Simulation summary

Q: What does PBEsol on HSE06 geometries give for a manganese-on-hafnium substitution in m-hafnium oxide (charge +2, spin 5/2, about C1 symmetry, nucleus: Mn with 6 O at 1.83 to 2.05 Å, part of the defect and with the most spin) (remark: not checked against measurements)?
A: The nuclear quadrupole coupling constant of ⁵⁵Mn is 18.9 MHz.

Task: estimate the PBEsol on HSE06 geometries result for a manganese-on-gallium substitution in gallium nitride (charge 0, spin 2, about C3v symmetry, nucleus: Mn with 4 N at 1.91 to 2.01 Å, part of the defect and with the most spin) (remark: not checked against measurements).
Answer: nuclear quadrupole coupling constant of ⁵⁵Mn 93.9 MHz

Q: What does PBEsol on HSE06 geometries give for a manganese-on-silicon substitution in 4H-silicon carbide (4H polytype, charge 0, spin 3/2, on the hexagonal site of Si, about C3v symmetry, nucleus: Mn with 4 C at 1.96 to 2.00 Å, part of the defect and with the most spin) (remark: not checked against measurements; may be spin-contaminated)?
A: The nuclear quadrupole coupling constant of ⁵⁵Mn is -82.0 MHz.

Task: estimate the DFT-HSE06 result for Mn on Si's site in diamond cubic Si (space group Fd-3m) (charge +1, spin 1, about Td symmetry, nucleus: Mn with 4 Si at 2.48 to 2.49 Å, part of the defect and with the most spin) (remark: not checked against measurements; may be spin-contaminated).
Answer: nuclear quadrupole coupling constant of ⁵⁵Mn 0.00 MHz